First-principles data

With r2SCAN+rVV10, we obtain for Ti<sub>3</sub>S<sub>4</sub>F (P1) an energy of formation of -1.97 eV/atom.
Calculations on Bi4As2S3 (Pnma) with r2SCAN+rVV10 yield an energy of formation of -0.20 eV/atom.
With PBE0, we obtain for LaZrF<sub>7</sub> (P2<sub>1</sub>) an energy of formation of -4.15 eV/atom.
With r2SCAN meta-GGA, we obtain for GaN (Pnma) (nonmagnetic calculation) an energy of formation of -0.49 eV/atom. Measurements on GaN (P63mc) find a formation enthalpy of -37.7 kcal/mol, or -0.817 eV/atom (standard heat of formation extracted from N2 equilibrium pressure curve, equilibrium N2 pressure).
Calculations on Rb<sub>2</sub>Se<sub>2</sub>O<sub>7</sub> (P1) with r2SCAN meta-GGA yield an energy of formation of -1.19 eV/atom.
With r2SCAN meta-GGA, we obtain for VNi<sub>9</sub>In<sub>2</sub> (P4/mmm) an energy of formation of -0.07 eV/atom.
Calculations on ScGa2CrSe6 (P21/m) with r2SCAN+rVV10 yield an energy of formation of -1.05 eV/atom.
With r2SCAN+rVV10, we obtain for YBiIn<sub>2</sub>O<sub>6</sub> (Pmn2<sub>1</sub>) an energy of formation of -2.25 eV/atom.
Calculations on GaReI6 (P-1) with r2SCAN+rVV10 yield an energy of formation of -0.19 eV/atom.
With r2SCAN meta-GGA, we obtain for Ti4MoOs3 (Im-3m) an energy of formation of -0.63 eV/atom.
With r2SCAN+U, we obtain for NbV2O6 (Pca21) an energy of formation of -2.71 eV/atom.
Calculations on Zn2HfO4 (P4122) with r2SCAN meta-GGA yield an energy of formation of -2.49 eV/atom.
With r2SCAN+rVV10, we obtain for MgNiGe<sub>3</sub>As<sub>4</sub> (P-1) an energy of formation of -0.20 eV/atom.
With r2SCAN+U, we obtain for CsCoO<sub>2</sub> (Fdd2) an energy of formation of -1.38 eV/atom.
With r2SCAN+rVV10, we obtain for Cr<sub>2</sub>CuAs<sub>2</sub> (P-6m2) an energy of formation of -0.12 eV/atom.
With r2SCAN meta-GGA, we obtain for In<sub>4</sub>C (P2<sub>1</sub>/m) an energy of formation of 0.01 eV/atom.
With r2SCAN meta-GGA, we obtain for Cu<sub>2</sub>ScAlO<sub>4</sub> (C2/c) an energy of formation of -2.40 eV/atom.
With optB86b-vdW, we obtain for Ga<sub>2</sub>GeSi<sub>2</sub>Te<sub>3</sub> (R3m) an energy of formation of -0.14 eV/atom.
With r2SCAN+U, we obtain for BeCoAlO<sub>4</sub> (Pnma) an energy of formation of -2.50 eV/atom.
With r2SCAN meta-GGA, we obtain for SrMn<sub>2</sub>Co<sub>2</sub>Ge<sub>3</sub> (P4mm) an energy of formation of -0.22 eV/atom.
Calculations on Nb2HgZn2Al2Si2 (Cmcm) with r2SCAN meta-GGA yield an energy of formation of -0.30 eV/atom.
Calculations on YGaO<sub>3</sub> (I4<sub>1</sub>/a) (nonmagnetic calculation) with r2SCAN meta-GGA yield an energy of formation of -3.02 eV/atom.
With r2SCAN+rVV10, we obtain for ZnSnSiO5 (P1) an energy of formation of -2.25 eV/atom.
With r2SCAN meta-GGA, we obtain for CaTi<sub>5</sub>Ag (P2<sub>1</sub>/m) an energy of formation of 0.02 eV/atom.